{"compound": "SiC", "system": "B migration by the vacancy mechanism, 4H, on Si's site, paired with a vacancy of Si, charge 0, unpaired electrons: 1", "method": "HSE", "remark": "this method missed its lab check", "E_mig (within the (0 0 1) plane) [eV]": 7.11}
{"compound": "PNF2", "space_group": "Cmc21", "system": "interstitial Cu, in the growth that favours it most", "method": "r²SCAN+rVV10 with HSE06 band edges", "E_form (EF at midgap) [eV]": 3.07}